r2SCAN meta-GGA run on Y5SiSe5 [C2/m], (010) slab, 8.5 Å film finished: nearest-neighbor distance averaged over all atoms = 2.812 angstrom, vertical distance between the film's topmost and bottommost nuclei = 6.513 angstrom, shortest interatomic distance = 2.731 angstrom
r2SCAN meta-GGA run on TaRuAu [I4mm], (110) surface, 9.3 Å film finished: nearest-neighbor distance averaged over all atoms = 2.573 angstrom, vertical distance between the film's topmost and bottommost nuclei = 7.363 angstrom, shortest interatomic distance = 2.458 angstrom
r2SCAN meta-GGA run on ScIn2N3 [P3m1], (11-20) slab, 5.2 Å film finished: nearest-neighbor distance averaged over all atoms = 2.063 angstrom, vertical distance between the film's topmost and bottommost nuclei = 3.700 angstrom, shortest interatomic distance = 1.990 angstrom
DFT (PBEsol) run on SrS, film with its surfaces parallel to the (001) planes, about 15 Å thick, with Cd for the outermost Sr finished: nearest-neighbor distance averaged over all atoms = 2.785 angstrom, separation of the outermost nuclei along the surface normal = 11.81 angstrom, nearest-neighbour distance from a substitution site to the rest of the slab = 2.610 angstrom
r2SCAN meta-GGA run on Au2Cu2Sn3Bi [P3m1], (11-20) surface, 4.3 Å film finished: nearest-neighbor distance averaged over all atoms = 2.594 angstrom, vertical distance between the film's topmost and bottommost nuclei = 2.576 angstrom, shortest interatomic distance = 2.548 angstrom
r2SCAN meta-GGA run on Ti4Nb2CN5 [C2/m], (100) slab, 4.5 Å film finished: nearest-neighbor distance averaged over all atoms = 2.077 angstrom, vertical distance between the film's topmost and bottommost nuclei = 3.007 angstrom, shortest interatomic distance = 2.010 angstrom
r2SCAN meta-GGA run on La2AgCu [Pmc21], (110) slab, 11.0 Å film finished: nearest-neighbor distance averaged over all atoms = 2.930 angstrom, vertical distance between the film's topmost and bottommost nuclei = 10.23 angstrom, shortest interatomic distance = 2.664 angstrom
r2SCAN meta-GGA run on Pt3Al2 [P63/mmc], (10-11) surface, 8.8 Å film finished: nearest-neighbor distance averaged over all atoms = 2.515 angstrom, vertical distance between the film's topmost and bottommost nuclei = 7.817 angstrom, shortest interatomic distance = 2.472 angstrom
r2SCAN meta-GGA run on Sc2PdAg [Fm-3m], (110) slab, 4.7 Å film finished: nearest-neighbor distance averaged over all atoms = 2.675 angstrom, vertical distance between the film's topmost and bottommost nuclei = 2.368 angstrom, shortest interatomic distance = 2.626 angstrom
r2SCAN meta-GGA run on SrBi2O6 [P-31m], (11-20) surface, 11.2 Å film finished: nearest-neighbor distance averaged over all atoms = 2.119 angstrom, vertical distance between the film's topmost and bottommost nuclei = 10.39 angstrom, shortest interatomic distance = 1.964 angstrom
r2SCAN meta-GGA run on Ba2Ca3Ag2 [C2/m], (001) slab, 8.8 Å film finished: nearest-neighbor distance averaged over all atoms = 3.214 angstrom, vertical distance between the film's topmost and bottommost nuclei = 7.751 angstrom, shortest interatomic distance = 3.077 angstrom
r2SCAN meta-GGA run on CoPt3 [P4/mmm], (110) slab, 5.8 Å film finished: nearest-neighbor distance averaged over all atoms = 2.628 angstrom, vertical distance between the film's topmost and bottommost nuclei = 3.838 angstrom, shortest interatomic distance = 2.559 angstrom
r2SCAN meta-GGA run on TiTaNb [I4mm], (100) slab, 4.9 Å film finished: nearest-neighbor distance averaged over all atoms = 2.719 angstrom, vertical distance between the film's topmost and bottommost nuclei = 3.034 angstrom, shortest interatomic distance = 2.701 angstrom
r2SCAN meta-GGA run on CaRuGa2 [Pnma], (100) surface, 7.3 Å film finished: nearest-neighbor distance averaged over all atoms = 2.560 angstrom, vertical distance between the film's topmost and bottommost nuclei = 5.815 angstrom, shortest interatomic distance = 2.415 angstrom
r2SCAN meta-GGA run on Zr4PdAg [P4/mmm], (101) slab, 12.6 Å film finished: nearest-neighbor distance averaged over all atoms = 2.896 angstrom, vertical distance between the film's topmost and bottommost nuclei = 11.43 angstrom, shortest interatomic distance = 2.755 angstrom
r2SCAN meta-GGA run on Hf2In4Ga [P4/mbm], (100) surface, 5.0 Å film finished: nearest-neighbor distance averaged over all atoms = 3.007 angstrom, vertical distance between the film's topmost and bottommost nuclei = 5.301 angstrom, shortest interatomic distance = 2.952 angstrom
r2SCAN meta-GGA run on LaScAgGa [F-43m], (110) slab, 5.1 Å film finished: nearest-neighbor distance averaged over all atoms = 2.874 angstrom, vertical distance between the film's topmost and bottommost nuclei = 3.587 angstrom, shortest interatomic distance = 2.765 angstrom
DFT (PBEsol) run on SmOF [Pnma], (001) slab, 6.8 Å film finished: nearest-neighbor distance averaged over all atoms = 2.248 angstrom, vertical distance between the film's topmost and bottommost nuclei = 5.846 angstrom, shortest interatomic distance = 2.153 angstrom
r2SCAN meta-GGA run on Ag3Al4 [R-3m], (10-11) slab, 7.6 Å film finished: nearest-neighbor distance averaged over all atoms = 2.641 angstrom, vertical distance between the film's topmost and bottommost nuclei = 6.662 angstrom, shortest interatomic distance = 2.609 angstrom
DFT (PBEsol) run on Y6GaAs2, film with its surfaces parallel to the (10-10) planes, about 14 Å thick (on the ordered crystal's own axes), with Sc for the outermost Y finished: nearest-neighbor distance averaged over all atoms = 2.893 angstrom, separation of the outermost nuclei along the surface normal = 11.38 angstrom, nearest-neighbour distance from a substitution site to the rest of the slab = 2.743 angstrom
DFT (PBEsol) run on MnFeAl [I4mm], (100) slab, 9.3 Å film (remark: doubtful) finished: nearest-neighbor distance averaged over all atoms = 2.376 angstrom, vertical distance between the film's topmost and bottommost nuclei = 8.079 angstrom, shortest interatomic distance = 2.252 angstrom
DFT (PBEsol) run on BaMn2Bi2 [I4/mmm], (100) slab, 4.5 Å film (remark: not the ground state) finished: nearest-neighbor distance averaged over all atoms = 2.832 angstrom, vertical distance between the film's topmost and bottommost nuclei = 3.449 angstrom, shortest interatomic distance = 2.679 angstrom
r2SCAN meta-GGA run on Ca2MgIn6 [P-3m1], (10-10) slab, 11.1 Å film finished: nearest-neighbor distance averaged over all atoms = 3.045 angstrom, vertical distance between the film's topmost and bottommost nuclei = 9.674 angstrom, shortest interatomic distance = 2.933 angstrom
r2SCAN meta-GGA run on LaCoSi3 [I4mm], (100) slab, 8.3 Å film finished: nearest-neighbor distance averaged over all atoms = 2.420 angstrom, vertical distance between the film's topmost and bottommost nuclei = 6.285 angstrom, shortest interatomic distance = 2.190 angstrom